Li2O2 (Pnma) was studied in DFT-r2SCAN, where its Li a-axis RMS displacement at 298 K equals 0.105 Å, its √⟨u_b²⟩ of Li at 298 K equals 0.112 Å, its rms displacement of Li along c at 298 K equals 0.104 Å, its O a-axis RMS displacement at 298 K equals 0.089 Å, its √⟨u_b²⟩ of O at 298 K equals 0.094 Å and its rms displacement of O along c at 298 K equals 0.090 Å.